Simulation summary

NaBa3N in No. 194 by r2SCAN+rVV10 => solar absorptance αs (flat surface) 55 %, quasi-static Q_LSPR (−ε1/ε2) at 1550 nm 1.16, spectral reflectance at 1550 nm 76 %, polarised reflectance contrast ΔR at 1550 nm 14 points
BaAgO2 in No. 131 by r2SCAN meta-GGA => solar absorptance αs (flat surface) 70 %, quasi-static Q_LSPR (−ε1/ε2) at 633 nm 0.00, spectral reflectance at 633 nm 24 %, visible light transmittance of a film 10 nm thick 66 %, polarised reflectance contrast ΔR at 633 nm 28 points, average interband ε2 from 800 to 2500 nm 4.1
Ca2Mg5Pd3 in No. 127 by r2SCAN meta-GGA => solar absorptance αs (flat surface) 21 %, quasi-static Q_LSPR (−ε1/ε2) at 633 nm 2.62, spectral reflectance at 633 nm 83 %, visible light transmittance of a film 10 nm thick 54 %, polarised reflectance contrast ΔR at 633 nm 6 points, Ep,mid/Ep,max of the three principal plasma energies 0.88
ZrNiP in No. 194 by r2SCAN meta-GGA => solar absorptance αs (flat surface) 52 %, quasi-static Q_LSPR (−ε1/ε2) at 633 nm 0.00, spectral reflectance at 633 nm 44 %, polarised reflectance contrast ΔR at 633 nm 6 points, Ep,mid/Ep,max of the three principal plasma energies 0.84, visible light transmittance of a film 10 nm thick 31 %
BaCd2Pb2 in No. 139 by r2SCAN meta-GGA => solar absorptance αs (flat surface) 43 %, quasi-static Q_LSPR (−ε1/ε2) at 532 nm 0.20, spectral reflectance at 532 nm 57 %, visible light transmittance of a film 10 nm thick 21 %, polarised reflectance contrast ΔR at 532 nm 14 points
Pd4Se in No. 114 by r2SCAN meta-GGA => solar absorptance αs (flat surface) 44 %, quasi-static Q_LSPR (−ε1/ε2) at 633 nm 0.09, spectral reflectance at 633 nm 53 %, visible light transmittance of a film 10 nm thick 30 %, polarised reflectance contrast ΔR at 633 nm 0 points, average interband ε2 from 800 to 2500 nm 42.7
SrNi2Ge2 in No. 139 by r2SCAN meta-GGA => solar absorptance αs (flat surface) 45 %, quasi-static Q_LSPR (−ε1/ε2) at 633 nm 0.00, spectral reflectance at 633 nm 37 %, visible light transmittance of a film 10 nm thick 36 %, polarised reflectance contrast ΔR at 633 nm 10 points, Ep,mid/Ep,max of the three principal plasma energies 1
ThCoB in No. 129 by r2SCAN meta-GGA => solar absorptance αs (flat surface) 43 %, quasi-static Q_LSPR (−ε1/ε2) at 633 nm 0.00, spectral reflectance at 633 nm 56 %, polarised reflectance contrast ΔR at 633 nm 9 points, Ep,mid/Ep,max of the three principal plasma energies 0.67